Calculated properties

gas-phase ion-pair formation e⁻ + GaF3(OMe2) → GaF3⁻ + Me2O⁺ + e⁻ / CCSD(T)//ωB97X-D3(BJ) (remark: not checked against measurements) / thermochemical reaction threshold ΔE(0 K) 9.51 eV
adsorbate-free hexagonal-phase La2O3(0001), ordered monolayer of the amine C6H7N (R-NH2 → RNH2*, R = phenyl), 4.99 molecules per nm², 2 per cell / rev-vdW-DF2 (remark: this kind of calculation missed its lab check) / adlayer thickness from the outermost atom of the uncoated surface to that of the adsorbates, disregarding hydrogen 5.9 angstrom
bixbyite In2O3 [Ia-3], Al on In's site, charge 0, S6 symmetry / RPBE at r2SCAN's lattice / average Al–O bond length over 6 bonds to the defect Al 1.979 angstrom
O2 adsorbed on bare WC(0001), ending in W, coverage 1.14 per nm², intact / rev-vdW-DF2 (remark: the same calculation in r2SCAN+rVV10 missed its lab check; at best metastable, as a reacted form is lower in r2SCAN+rVV10) / ΔE_ads (negative means binding) -1.26 eV
a shorted capacitor of wurtzite AlN (0001) between Pt(111) electrodes, 8 cation planes thick, fcc Pt strained to fit the film, single domain, with 1/3 O added for each outermost cation at its top interface, polarized toward the top interface, at the interface that the polarization points away from / r2SCAN+rVV10 (remark: not checked against measurements; an electrode reconstructed; an interface reacted) / interfacial separation (outermost film cations to first electrode plane) 2.63 angstrom / buckling of the first electrode layer 0.35 angstrom / Bader charge per unit area of the electrode half nearer the interface 1.14 e/nm² / mean Bader charge on the outermost nitrogen atoms of the film -1.96 e / maximum vertical offset Δz of the film's N from its outermost cations (positive toward the electrode) 0.51 angstrom
OsAl [Pm-3m], Os migration by the vacancy mechanism, self-diffusion, rich limits set by the pure elements or spontaneous vacancies, ignoring other compounds / DFT (r2SCAN) (remark: this method missed its lab check; an upper bound; diffusion in real samples may be far faster) / diffusion activation energy at the equilibrium vacancy concentration under Os-rich conditions 4.29 eV / diffusion activation energy at the equilibrium vacancy concentration under Al-rich conditions 3.40 eV
Co atom inserted into amorphous La2Hf2O7, charge 0, mean over cells' lowest sites / HSE06 on r2SCAN geometries (remark: not checked against measurements; a learned potential made the glass; the glass settled further in some cells) / solution energy relative to a free cobalt atom -1.30 eV
O vacancy in the near-interface region of SiO2 on polar-face Al0.25Ga0.75N, 5.8 Å into the amorphous SiO2 from interface 2, the N face, (000-1), of Al0.25Ga0.75N against SiO2, at a site bonded to 2 Si / HISS (remark: one site in one model; a nearby site is lower; a lower state of another sort isn't counted; not converged with the cell's size; the same calculation in HSE06 missed its lab check) / thermodynamic charge-state transition energy (+2/0) from the valence band top of Al0.25Ga0.75N 1.72 eV
hydroxylated rutile SnO2(110) (4.7 terminal OH nm⁻², 4.7 bridging OH nm⁻²), reaction OH* + N2H4 → NHNH2* + H2O (surface group's replacement), 1.29 nm² cell / RPBE//r2SCAN+rVV10 (remark: not checked against measurements; a spin crossing wasn't calculated; charge probably enters the slab's conduction band, so it's sensitive to the k-mesh and method; sensitive to the slab's thickness) / Ea from the adsorbed state 0.77 eV / ΔE‡ measured from the infinitely separated reactants 0.60 eV / reverse barrier from the adsorbed products 0.26 eV
reaction RuCl2(CO)3* + B* → RuCl(CO)3* + BCl* on Ru(0001) precovered with 23.9 B per nm², 1.59 nm² cell / harmonic transition-state theory on rev-vdW-DF2 (remark: this method missed its lab check on clean surfaces' barriers; an adsorbed state may be short-lived; the barrier may be too high, as the path starts above the reactants' lowest state; the surface itself rearranges; the layer rearranges into a higher form than its reference, and a lower one may exist; the search may have missed a lower arrangement of the layer; may be too fast, as any rise to the separated fragments isn't counted) / log10 k_fwd (s⁻¹ per site, unit coverages) at 200 °C -9.1 / log10 k_fwd (s⁻¹ per site, unit coverages) at 300 °C -5.2 / log10 k_fwd (s⁻¹ per site, unit coverages) at 400 °C -2.5
decomposition of Si3H8* to SiH3SiHSiH3* + H* over silicon-terminated TaSi2(10-12) with preadsorbed bromine (7.9 atoms/nm²), 1.53 nm² cell / harmonic transition-state theory on optB88-vdW//rev-vdW-DF2 (remark: the same calculation in rev-vdW-DF2 missed its lab check on clean surfaces' barriers; the layer has a lower arrangement that the search missed; the surface itself rearranges; the layer rearranges into a higher form than its reference, and a lower one may exist; may include a further rebuilding of the surface; only an estimate, as no saddle converged) / log10 of the reactive uptake coefficient at 300 °C, excluding site blocking by the layer -17.0
hexagonal germanium dioxide, O vacancy defect next to a P atom occupying a Ge lattice site, charge -1, C1 symmetry, atom: the defect's P, with 4 O as neighbours / DFT (r2SCAN) / Einstein frequency along the stiffest axis (all other atoms fixed) 846 cm⁻¹ / Einstein-oscillator wavenumber ν̃_E for one atom vibrating along its second-stiffest axis in an otherwise rigid lattice 692 cm⁻¹ / lowest vibrational wavenumber from the single-atom partial Hessian (all other atoms frozen) 638 cm⁻¹
interstitial H in amorphous In-Hf-Zn oxide (In:Hf:Zn = 3:1:2), 145-atom sample no. 4 / DD-PBE0 (remark: a learned potential made the glass; not checked against measurements) / charge transition level ε(+1/-1) below the CBM using the lowest-energy site of each charge state (-1 state restricted to the hydride) -0.19 eV / (+1/-1) charge transition level below the conduction band minimum, between the most stable site of each charge state -0.06 eV
hafnium silicate [I4_1/amd], Y atom occupying a Hf lattice site next to a P atom occupying a Si lattice site, charge -1, spin 1/2, about C1 symmetry, nucleus: Y with 8 O at 2.22 to 2.41 Å, part of the defect, 3.79 Å from the atom with the most spin / DD-PBE0 on HSE06 geometries (remark: this charge is never the stable one) / ∫(ρ↑ − ρ↓) dV over the atom's Voronoi cell 0.001 electrons
zirconium disilicide [Cmcm], (101) slab, C49 structure, axes c < a < b, 13.0 Å slab, relaxed in the 1×1 cell, a cut that shares one atomic plane's atoms between the two sides, with Si outermost on one side and Zr and Si on the other, on the side cut with Si outermost, for the Zr atom 0.48 Å below the outermost atom / DFT (r2SCAN) (remark: may depend on the slab's thickness) / outward displacement from the ideal bulk position -0.12 angstrom / displacement parallel to the surface from the ideal bulk site 0.04 angstrom / net Bader charge 1.43 e / d_min(Zr-Si) 2.629 angstrom
fluorinated monoclinic HfO2(001), with 7.6 bridging F per nm², Cl atom (bonded to Si, and to Hf of the surface) of intact adsorbed SiMe3Cl, coverage 0.95 per nm² / r2SCAN+rVV10 (remark: one of several forms of this termination; the surface is metastable, as it has a lower form; at best metastable, as a reacted form is lower) / Cl–Si bond length 2.14 angstrom / interatomic distance of the Cl-Hf bond (adsorbate to substrate) 2.81 angstrom / height relative to the topmost heavy atom of the surface before adsorption 1.5 angstrom
CHCHCCHCHCHCC* + O* → CHCHCCCHCHCC* + OH* step on the (100) surface of Rh / optB88-vdW//rev-vdW-DF2 (remark: not checked against measurements) / energy of reaction with all species adsorbed separately 0.21 eV
cobalt [P6_3/mmc], in tension along [2-1-13], other stresses relaxed / DFT (r2SCAN) (remark: the same calculation in PBEsol missed its lab check; this functional wrongly puts hcp cobalt above fcc, which may make its peak early; in PBEsol an instability sets in before the peak) / ideal tensile strength (first maximum of the true stress) 12.1 GPa
Ni in place of one Sc atom in the top plane of the Sc-terminated ScSi(010) surface, axes c < a < b / rev-vdW-DF2 / vertical position of Ni above the clean surface's outermost atoms -0.65 angstrom / deviation of the nickel atom from the regular lattice position 0.65 angstrom / d_min(Ni–Si) 2.42 angstrom / d_min(Ni–Sc) 2.76 angstrom / partial charge on Ni from Bader analysis -0.31 e / largest shift in a host atom's position 0.10 angstrom
w-indium nitride, Y atom occupying an In lattice site, neutral / DFT-PBEsol (remark: the host's gap nearly or wholly closes in this functional) / smallest eigenvalue of the on-site force-constant matrix of Y 14.5 eV/Å² / on-site force constant of Y along the intermediate principal axis 16.5 eV/Å² / Y self-force constant along the stiffest principal axis 16.5 eV/Å²
MnCl2 (10-14), reaction Mn* + N2H4(g) → Mn(N2H4)* at a top Mn atom (originally bonded to 5 Cl), 1.58 nm² cell / HSE06-D3(BJ)//r2SCAN+rVV10 (remark: not checked against measurements) / reaction energy of ligand uptake -1.07 eV
SiH3N(CH3)2 adsorbed on the O-precovered (12.9 nm⁻²), Si-terminated (112) surface of tetragonal WSi2, 1.24 nm² cell / r2SCAN+rVV10//rev-vdW-DF2 (remark: the same calculation in rev-vdW-DF2 missed its lab check on clean surfaces; the surface itself rearranges; may include a further rebuilding of the surface) / binding energy to the surface (negative if bound) -1.65 eV / adsorption energy penalty vs. the clean surface (positive = weaker binding) -0.22 eV
V_N defect in the interface region of Al2SiO5 on GaN(0001), 4.1 Å into the GaN from interface 1, the Ga face, (0001), of GaN against Al2SiO5, total charge +1, reaction: the N vacancy + H2 → 2 H on its cations / r2SCAN + harmonic transition-state theory (remark: one path at one site in one model; the H2 is bound to the site; more than one step, with one saddle converged; only H's modes are counted; no tunnelling; not checked against measurements) / reverse-rate isotope ratio, H over D, at T = 125 °C 1.2 / reverse-rate isotope ratio, H over D, at T = 400 °C 1.2
P21/c HfO2 with 6.25% of the cations replaced by Mg and 6.25% by W, stress-free, one quasi-random Hf28Mg2W2O64 cell / HSE06 on r2SCAN+rVV10 geometries (remark: not checked against measurements) / computed E_gap (counting any defect levels) 3.82 eV